When a (100) thin film of YTi2Ir2 (about 8 Å thick, orientation given in the ordered crystal's axes, with cobalt in place of the outermost iridium) is calculated with hybrid DFT (HSE06), the density of states within about 0.2 eV of the Fermi level is 0.734 states/eV per atom.

We ran BEEF-vdW on the (100) surface of Co2PtNi4 in Imm2 (5.1 Å film) and found that its density of states within about 0.2 eV of the Fermi level is 1.494 states/eV per atom, its spin polarisation near the Fermi level is -76.61 % and its largest spin moment on one atom is 1.993 μB.